When the second transition state in the aqueous cleavage of the Si-O bond of Si(OH)3-OH by HF2⁻ (2 further explicit waters, etchant at 1 mol/L, associative path; at this point: Si-O breaks and H transfer) is calculated with B3LYP-D4/C-PCM, the Si-O distance (bond to the leaving group) is 1.999 Å and the magnitude of the imaginary frequency is 79 cm-1.

We ran B3LYP-D4/C-PCM on the first intermediate in the aqueous cleavage of the Si-O bond of Si(OH)F2-OSiH3 (a cluster model of SiO2) by H3PO4 (2 further explicit waters, etchant at 1 mol/L, associative path; at this point: adduct) and found that its Si-O distance (bond to the leaving group) is 1.671 Å.

We ran B3LYP-D4/C-PCM on the first transition state for Si–O bond cleavage in Si(OSiH3)F2-OSiH3 (SiO2 cluster model) by H3PO4 in water (4 further explicit waters, etchant at 1 mol/L, associative path; at this point: Si-O forms) and found that its Si-O distance (bond to the leaving group) is 1.607 Å, its magnitude of the imaginary frequency is 150 cm-1, its Si-O distance (forming bond) is 2.312 Å and its angle between the forming bond and the bond to the leaving group is 81 degrees.

We ran B3LYP-D4/C-PCM on the second transition state for Si–O bond cleavage in SiF3-OSi(OH)3 (SiO2 cluster model) by HF in aqueous solution (6 further explicit waters, etchant at 1 mol/L, associative path; at this point: Si-O forms) and found that its Si-O distance (bond to the leaving group) is 1.678 Å, its magnitude of the imaginary frequency is 66 cm-1, its Si-O distance (forming bond) is 2.757 Å and its angle between the forming bond and the bond to the leaving group is 78 degrees.

We ran ωB97X-D3(BJ) on the transition state of the gas-phase ligand metathesis of SiH2(OCH3)2 with AlH3 yielding SiH3OCH3 and AlH2(CH3O) (singlet path) and found that its Si-O distance (breaking bond) is 1.90 Å, its Si-O Mayer bond order (breaking bond) is 0.55, its Al-H distance (breaking bond) is 1.73 Å, its Al-H Mayer bond order (breaking bond) is 0.43, its Si-H distance (forming bond) is 1.66 Å and its Si-H Mayer bond order (forming bond) is 0.50.

When the first transition state in the aqueous cleavage of the Si-O bond of SiF3-OAl(OH)2(H2O) (a cluster model of a silicate of Al) by water (3 further explicit waters, in pure water, associative path; at this point: Si-O forms and H transfer) is calculated with B3LYP-D4/C-PCM, the Si-O distance (bond to the leaving group) is 1.611 Å, the magnitude of the imaginary frequency is 647 cm-1, the Si-O distance (forming bond) is 1.841 Å and the angle between the forming bond and the bond to the leaving group is 93 degrees.

We ran B3LYP-D4/C-PCM on the intermediate in the aqueous cleavage of the Si-O bond of Si(CH2CH2CF3)(CH3)2-OSiH3 (a cluster model of a silylated oxide or low-k film) by F⁻ (3 further explicit waters, etchant at 1 mol/L, associative path; at this point: adduct) and found that its Si-O distance (bond to the leaving group) is 1.825 Å, its Si-F distance (new bond) is 1.950 Å and its angle between the new bond and the bond to the leaving group is 173 degrees.

We ran B3LYP-D4/C-PCM on the fourth transition state in the aqueous cleavage of the Si-O bond of SiF3-OSn(OH)3 (a cluster model of a silicate of Sn) by HF with H3O⁺ (3 further explicit waters, etchant at 1 mol/L, its parts already together, associative path; at this point: Si-O breaks and H transfer) and found that its Si-O distance (bond to the leaving group) is 2.762 Å and its magnitude of the imaginary frequency is 55 cm-1.